Mo2C [Pbcn], dissolved Ni, rich limits set by the pure elements or spontaneous vacancies, ignoring other compounds by r2SCAN meta-GGA (remark: this method missed its lab check; this route is in doubt) => equilibrium activation energy of diffusion by Mo vacancies, from its most stable site (Mo-rich) 4.92 eV, equilibrium activation energy of diffusion by Mo vacancies, from its most stable site (C-rich) 4.67 eV
Mo₂N (molybdenum nitride) [I4₁/amd, tetragonal], Si dissolved, element-rich limits at μi = μi(pure element) or where a vacancy formation energy reaches zero, other compounds neglected by r2SCAN meta-GGA (remark: this method missed its lab check; the host's order may not be its lowest; the perfect host can distort, which makes this less sure; may not be converged with the cell's size; this route is in doubt) => equilibrium activation energy of diffusion by Mo vacancies, from its most stable site (Mo-rich) 2.25 eV, equilibrium activation energy of diffusion by Mo vacancies, from its most stable site (N-rich) 2.23 eV